{"compound": "orthorhombic mercury oxide", "system": "+1.12% shear strain between [100] and [001]", "experimental value": "unstrained HgO (Pnma): band gap 2.2 eV", "method": "rVV10", "remark": "doubtful: two programs disagree under rVV10", "computed electronic band gap [eV]": 1.03}
{"compound": "rhombohedral Cd₃HgZn₃Te₇", "space_group": "R3m, No. 160", "method": "GGA-PBEsol", "elastic tensor component C33 [GPa]": 79.72, "elastic tensor component C44 [GPa]": 14.94, "νH": 0.329, "vL (polycrystal) [km s⁻¹]": 3.307, "transverse acoustic velocity vT in polycrystalline form [km s⁻¹]": 1.669, "Debye characteristic temperature from elastic data [K]": 176.5}
{"compound": "hexagonal BaZnCu", "space_group": "P-6m2, No. 187", "method": "vdW-DF2", "computed electronic band gap [eV]": 0.00}
{"compound": "monoclinic PbZn₄Te₂Se₃", "space_group": "Cm, No. 8", "method": "HSEsol+SOC", "computed electronic band gap [eV]": 1.70}
{"compound": "rhombohedral Sn₃NO₄F₃", "space_group": "R3, No. 146", "system": "at 2.5 GPa", "method": "HSE", "remark": "doubtful: two programs disagree under PBEsol", "lattice parameter along the a axis [angstrom]": 10.99, "unit-cell parameter c [angstrom]": 5.114, "volumetric strain [%]": -13.92}
{"compound": "Hf2AgCu", "space_group": "P4mm", "method": "GGA-PBEsol", "lowest zone-center optical phonon frequency (negative if imaginary) [cm⁻¹]": 116.2, "e-ph resistivity at 300 K (I ∥ ab) [micro-ohm cm]": 14.32, "phonon-induced electrical resistivity in the c direction at 300 K [micro-ohm cm]": 18.90, "λ": 0.290, "electron mean free path λ (300 K) [nm]": 8.250}
{"compound": "tetragonal La₂CaAl", "space_group": "P4mm, No. 99", "method": "GGA-PBEsol", "lowest zone-center optical phonon frequency (negative if imaginary) [cm⁻¹]": 66.83}
{"compound": "tetragonal HgCu₄", "space_group": "I4/m, No. 87", "system": "-2% uniaxial strain along [110]", "method": "GGA-PBEsol", "DOS near EF (about ±0.2 eV) [states/eV per atom]": 0.286, "E_strain [meV atom⁻¹]": 1.066, "uniaxial normal stress (compression negative) [GPa]": -1.175}